With r2SCAN with HSE06 band edges, we obtain for C on Ga's site in luzonite Ga3AlAs4 (P-43m) (an ordered alloy) (remark: this method missed its lab check) a (+/0) donor level above the valence band of 1.06 eV, a (+/0) donor level below the conduction band of 0.61 eV, a (0/-) acceptor level above the valence band of 1.38 eV and a (0/-) acceptor level below the conduction band of 0.30 eV.
With HSE06-D3(BJ)//r2SCAN+rVV10, we obtain for the reaction Al(dmae)2* + F* + Hdmae(g) → Al(dmae)3* + HF(g) (dmae = 2-dimethylaminoethoxide) at a top Al atom (originally bonded to 5 F) on α-AlF3(01-12), 5c site (in-plane supercell area: 1.92 nm2) (remark: not checked against measurements; a state may be metastable; crowded by its periodic images) a reaction energy of the ligand's uptake of 0.27 eV.
Calculations on an unsupported 0.84-nm-thick nanosheet with (100) faces, made of AlCu3 (No. 59) (4 atomic layers, a and b labelled so that a is the shorter) with r2SCAN yield a relaxed interlayer distance between layers 1 and 2 from the top of 2.107 Å, a relaxed interlayer distance between layers 2 and 3 from the top of 2.088 Å and a relaxed interlayer distance between layers 3 and 4 from the top of 2.107 Å.
With r2SCAN, we obtain for Al-segregated Ru(0001)/wz-AlN(000-1) coincidence interface, N-terminated (most open Ru site, solute density 1/0.76 nm⁻², coincidence cell 4:3, twist 30°, ε(AlN) = 0.5%, 0.5%) (remark: not checked against measurements; an idealized interface, with no sites tried inside the AlN) an E_seg relative to a substitutional site in bulk Ru (negative if bound) of -0.61 eV.
With r2SCAN, we obtain for interstitial O in vanadium aluminum carbide (V2AlC) (No. 194) (P_H2O = P_H2 = 1 bar, solid solution only, compounds not considered) (remark: not checked against measurements; beyond the dilute limit, so only a formal value) a base-10 logarithm of the solid solubility of oxygen at 100 °C in atoms per matrix atom of 11.1, a base-10 logarithm of the solid solubility of oxygen at 400 °C in atoms per matrix atom of 4.9 and a base-10 logarithm of the solid solubility of oxygen at 800 °C in atoms per matrix atom of 2.2.
With RPBE//rev-vdW-DF2, we obtain for the reaction Ni(iPr-dad)2(g) + 1/2 CH3OH(g) + 12 O2(g) → Ni(s) + 12 CO2(g) + 4 HCN(g) + 1/2 CO(g) + 15 H2(g) (iPr-dad: 1,4-diisopropyl-1,4-diazabutadiene) (remark: this method missed its lab check, putting depositions too far uphill) a reaction energy (electronic) of -38.41 eV, a Gibbs free energy of reaction at 200 °C and 1 bar partial pressure of each gas of -52.60 eV, a Gibbs free energy of reaction at 300 °C and 1 bar partial pressure of each gas of -54.94 eV and a Gibbs free energy of reaction at 400 °C and 1 bar partial pressure of each gas of -57.31 eV.
With r2SCAN on HSE06 geometries, we obtain for Ti on Hf's site next to a vacancy of O in HfO2 (Pca21) (charge -2, spin 1, on the O site with 4 Hf at a mean 2.18 Å, about C1 symmetry, nucleus: Ti with 6 O at 2.19 to 2.36 Å, part of the defect and with the most spin) (remark: transition-metal guests' couplings missed their lab check; much of the isotropic part may be the PAW potential's error; the electron may be partly the host's own; the orbital term is left out, and may be large; in a test radical the isotropic part was over 25% off the all-electron value) an isotropic HFCC of titanium-47 of 8.24 MHz.
Calculations on an adlayer of Cp on Si/Ti-terminated Ti5Si3(0001) (1.44 nm² cell) with rev-vdW-DF2 (remark: not checked against measurements; the surface itself rearranges; a forced packing, past saturation) yield an average formation energy per adsorbate at a coverage of 4.9 nm⁻², relative to gas-phase CH4 and H2 of 5.36 eV.
Calculations on a shorted metal-ferroelectric-metal structure of Pca2_1 Hf0.5Zr0.5O2(001) with O-terminated IrO2(100) as top and bottom electrodes (6 cation planes thick, ordered alloy, rutile IrO2 strained to fit the film, abrupt single-domain model, polarization counted from cubic fluorite, polarity named as it started, at the interface that the polarization points toward) with r2SCAN+rVV10 (remark: not checked against measurements; the film distorted out of its phase; the film reconstructed here) yield a surface density of contacts between the film's Zr and the electrode's O of 6.3 per nm², a closest Zr(film)···O(electrode) contact of 2.10 Å, an average Zr(film)–O(electrode) contact distance of 2.32 Å, a surface density of contacts between the film's Hf and the electrode's Ir of 6.3 per nm², a closest Hf(film)···Ir(electrode) contact of 2.71 Å and an average Hf(film)–Ir(electrode) contact distance of 3.26 Å.
Calculations on randomly placed Cu atoms on Ta sites in Ta (Im-3m) (3.0 per 100 lattice sites) with PBEsol yield a crystal density of 17.0 g/cm³ and a relative volume difference from the pristine crystal with the same number of sites (uncertain by 0.5 percentage points or more) of -0.9 %.
Calculations on one impact of a neutral 75 eV Ar atom on bare Cu(111) slab (perpendicular incidence, nominal impact point 0.1 Å from the topmost Cu, incidence axis 0.10 Å from Cu in the top layer and 1.36 Å from Cu 2.1 Å below that layer, T_s = 0 K, depth zero at the host's topmost atom and increasing into the bulk) with r2SCAN molecular dynamics (remark: the pseudopotentials make the closest collision's repulsion too high; one trajectory, not a mean) yield an instantaneous slab kinetic energy (t = 500.9 fs) of 7.78 eV.
With PBEsol ΔSCF on r2SCAN geometries, we obtain for the Zn–F complex (Zn_Ga–F_i) in hexagonal gallium(III) nitride (charge 0, atom: Zn with 3 N at 1.93 to 1.99 Å, 1 F at 1.94 Å and 1 Ga at 2.73 Å, part of the defect) (remark: such values missed their lab check, which had only other elements) a Zn 2p binding energy minus that of zinc substituting for gallium in charge state -1 of 1.04 eV.
Calculations on a Ga atom (bonded to 4 O; 3.96 Å from the defect) at interstitial H (charge +1; as a hydroxyl; nearest metals Ga at 2.3 Å, Ga at 2.6 Å, Ga at 2.7 Å, Ga at 3.1 Å and Ga at 3.3 Å) in a-GaZnO (Ga:Zn = 2:1) with HSE06 on r2SCAN geometries (remark: such values missed their lab check; a learned potential made the glass; includes a lasting rearrangement of the glass) yield a ⁷¹Ga C_Q of -14.9 MHz.
Calculations on substitutional bismuth on an tungsten site in a-W39Si23N38 (sample mean, one value per site) with PBEsol on r2SCAN geometries (remark: not checked against measurements; a learned potential made the glass) yield a site-substitution energy against elemental bulk Bi and W of 2.50 eV.
Calculations on the decomposition of MoI4* to MoI3* + I* over silicon-terminated Mo3Si(110) with preadsorbed chlorine (7.4 atoms/nm²) (periodic surface cell of 1.35 square nanometres) with rev-vdW-DF2 (remark: the layer rearranges into a higher form than its reference, and a lower one may exist) yield a Mo–I distance in the transition state, breaking bond of 3.45 Å, a modulus of the imaginary harmonic frequency of the transition structure on a rigid slab of 21 1/cm, a Bader charge on the adsorbate in the transition state (net) of 0.30 e and a ZPE correction to the forward barrier of 0.00 eV.
Calculations on the reaction Ga* + 3 F* + 3 HCOOH(g) → Ga vacancy + Ga(HCOO)3(g) + 3 HF(g) at a top Ga atom (originally bonded to 5 F) on amorphous GaF3 (1.39 nm² cell) with r2SCAN+rVV10 (remark: this method missed its lab check on which materials etch; one site of one small amorphous model) yield a total reaction energy per atom removed of 2.37 eV.
Calculations on the Al–N complex (Al_Y–N_O) in cubic yttrium(III) oxide (charge +2, spin 1/2, on the Y site with 6 O at a mean 2.28 Å, about C1 symmetry, nucleus: Y with 6 O at 2.19 to 2.44 Å, 3.35 Å from the atom with the most spin) with r2SCAN on HSE06 geometries yield a net unpaired spin inside the atomic Voronoi polyhedron of 0.007 electrons.
Calculations on a Cl atom (in ClMoO2; bonded to Mo) of the adsorbed product of the step MoO2Cl2 → MoO2Cl* + Cl* on W(110) with one threefold-site O atom per two top-layer W atoms (2×1 periodicity) (areal coverage of 0.88 per square nanometer) with RPBE ΔSCF on r2SCAN+rVV10 geometries (remark: not checked against measurements; the product may have lower forms) yield a ΔBE(Cl 2p3/2) vs. Cl bonded to Mo in MoO2Cl2(g) (adsorbate-free surface work function Φ added) of -3.32 eV.
With r2SCAN+rVV10, we obtain for the band of the antisymmetric C-H stretch of CH2 bonded to C and N (3 modes per cell) at the reacting site after the step Si-H* + Hf(NEt2)4 → Si-Hf(NEt2)3* + HNEt2 on dimerized Si(100) slab (2×1 reconstruction, one terminal H per dimer atom) (slab model with a cell area of 1.2 nm²) (remark: the product may have lower forms) an intensity-weighted average harmonic wavenumber of 2960 1/cm, an anharmonic frequency (Morse estimate) of 2822 1/cm and a harmonic frequency of the deuterated isotopologue (D replacing H) of 2193 1/cm.
With HSE06, we obtain for Br substituting for O in tetragonal lead titanium oxide (Wyckoff site 1b, CN = 1 (Ti), d_avg = 1.76 Å, elemental reservoirs) (remark: not checked against measurements) a formation energy (E_F = E_g/2) of 2.94 eV, a defect charge state q (E_F at midgap) of 1 e, a defect formation energy at the valence band maximum (q = +1) of 1.39 eV and a defect formation energy at the valence band maximum (q = 0) of 3.79 eV.
With r2SCAN+rVV10, we obtain for the reaction O-H* + SnEt4 → O-SnEt3* + C2H6 (first ligand exchange) on hydroxylated rutile SnO2(110) with 4.7 terminal and 4.7 bridging OH groups per nm² (1.29 nm² simulation cell) (remark: sensitive to the slab's thickness) a ZPE contribution to the adsorption energy of the precursor state before reaction of -0.01 eV.
Calculations on wurtzite AlN with 4.17% Li and 4.17% Ta on the cation sublattice (σ = 0, Al44Li2Ta2N48 SQS (one configuration), homogeneous P reversal, wurtzite → h-BN-like → inverted wurtzite) with r2SCAN+rVV10 (remark: this method missed its lab check; real films switch at far lower fields) yield an E_c (intrinsic, max. path slope, forward) of 22.8 MV/cm and a backward intrinsic coercive field (maximum-slope estimate from the switching path) of 21.5 MV/cm.
With HSE06 on r2SCAN geometries, we obtain for an O atom (bonded to 2 In and 1 Ga; 3.24 Å from the defect) at an O vacancy holding one H (charge -1; as H on metal; the missing O was bonded to 2 In and 2 Ga; nearest metals In at 1.6 Å, In at 2.1 Å, Ga at 2.2 Å, Ga at 2.3 Å and Zn at 3.4 Å) in amorphous In-Ga-Zn oxide (In:Ga:Zn = 2:3:1) (remark: such values missed their lab check; a learned potential made the glass; metals trap two of the electrons, and in HSE06 such forms are almost never as stable as charge +1) a NQCC C_Q for ¹⁷O of 6.98 MHz.
Calculations on an O atom (bonded to 2 Ga and 1 Zn; 3.25 Å from the defect) at an O vacancy with one H 3.9 Å away (charge -1; as H on metal; the missing O was bonded to 4 Zn; the metals nearest to the vacant site are Zn at 1.6 Å, Zn at 1.8 Å, Zn at 1.9 Å, Zn at 2.1 Å and Zn at 2.9 Å) in amorphous Ga-Zn oxide (Ga:Zn = 1:2) with r2SCAN (remark: such values missed their lab check; a learned potential made the glass; it may ionize in a larger cell; metals trap two of the electrons, and in HSE06 such forms are almost never as stable as charge +1) yield a NQCC C_Q for ¹⁷O of 5.18 MHz and an EFG tensor asymmetry of 0.25.
With rev-vdW-DF2, we obtain for an ordered monolayer of the carboxylic acid C12H22O2 (R-COOH → RCOO* + H*, R = undec-10-enyl, H* on a surface anion) on bare wurtzite ZnO(10-10) (4.47 molecules per nm², 3 per cell) (remark: this kind of calculation missed its lab check) a monolayer thickness d between the uppermost atoms of the uncoated substrate and of the molecules, neglecting H of 14.0 Å.
Calculations on the Ge–Zn complex (Ge_Ga–Zn_Ga) in beta-gallia (No. 12) (charge 0, on the Ga site with 4 O at 1.84 to 1.87 Å, atom: Zn with 4 O at 1.90 to 1.97 Å, part of the defect) with HSE06 ΔSCF on r2SCAN geometries (remark: such values missed their lab check, which had only other elements) yield a Zn 2p binding energy minus that of zinc substituting for gallium in charge state -1 of 0.55 eV.
With rev-vdW-DF2, we obtain for CH3OH adsorbed on Mo(321) precovered with 6.3 I per nm² (1.11 nm² cell) a shortest adsorbate-to-substrate O–Mo bond distance of 2.25 Å, a d_max(C-H) within the adsorbate of 1.10 Å, a d(C–O) in the adsorbate of 1.46 Å and a d(O–H) in the adsorbate of 0.99 Å.
Calculations on an added S atom (bonded to 1 O at 1.67 Å, 1 Ga at 2.28 Å and 1 In at 2.57 Å; 1.6 Å into the amorphous InGaZnO4 from the interface) at an O vacancy with added S (charge +2; 1.6 Å into the amorphous InGaZnO4 from the interface) in a stack of Al2O3 on InGaZnO4 (both amorphous) with PBEsol ΔSCF on HSE06 geometries (remark: atoms' shifts narrowly missed their lab check; one small model of the interface) yield a S 2p3/2 core-level binding energy referenced to the a-InGaZnO4 VBM (calibrated against one experimental line) of 162.47 eV.
With LC-ωPBE-D3(BJ)/SMD//B3LYP-D4, we obtain for H3PO4-mediated Ga–O bond scission in the Ga2O3 model cluster GaCl2(H2O)-OGa(OH)2(H2O) in water (3 additional explicit H₂O, etchant at 1 mol L⁻¹, path starting with binding of the new group at the metal center) (remark: this method missed its lab check; the change with temperature is unreliable; a structure keeps a stray imaginary mode; the metal has fewer neighbors than in many solids, so may react far more easily than its film; the metal may hold too few waters; ωB97M-V's barriers on metals are below measured ones; forms with a further bridge, which can be much lower, were left out) a log10(k_Eyring/s⁻¹) per bond at 80 °C with 1 mol/L etchant of 7.2 and a log10(k_Eyring/s⁻¹) per bond at 160 °C with 1 mol/L etchant of 7.8.
With PBE0-D3(BJ)//ωB97X-D3(BJ), we obtain for the formation of Al(GeH2Cl)Cl2 from AlCl3 and GeH2 via gas-phase insertion (remark: the same calculation in ωB97M-V missed its lab check on activation energies) an enthalpy of the singlet transition state for step 2 of 2 relative to the separated reactants at 298 K of -120.4 kJ mol⁻¹.
Calculations on B substituting for Si in beta-silicon nitride (No. 176) (neutral charge state, 1 unpaired electron, defect concentration 1 × 10²⁰ cm⁻³, T = 300 K, RTA) with r2SCAN + T-matrix and Boltzmann transport (remark: this method missed its lab check; leaves out scattering by the defect's spin or reorientation; this method makes the pure crystal's conductivity far too high) yield a 50% accumulation frequency of the lattice thermal conductivity of 4.1 THz and a phonon MFP at 50% thermal conductivity accumulation of 360 nm.
Calculations on (001)-oriented polar orthorhombic HfO2 (space group Pca2_1) between short-circuited (110)-oriented platinum electrodes (8 cation planes thick, fcc Pt strained to fit the film, abrupt single-domain model, polarization counted from cubic fluorite, polarized from bottom to top, with one O moved from the film's outermost layer into the electrode at the top interface, one per 79 Å², neutral cell, planes counted from the interface that the polarization points away from) with r2SCAN+rVV10 (remark: not checked against measurements; the electrode is strained by up to 6.2%; an electrode reconstructed; the defect may be spread over several sites) yield a band shift due to the defect at cation plane 1, relative to E_F of 0.00 eV, a band shift due to the defect at cation plane 2, relative to E_F of -0.03 eV, a band shift due to the defect at cation plane 3, relative to E_F of -0.07 eV, a band shift due to the defect at cation plane 4, relative to E_F of -0.11 eV, a band shift due to the defect at cation plane 5, relative to E_F of -0.14 eV and a band shift due to the defect at cation plane 6, relative to E_F of -0.17 eV.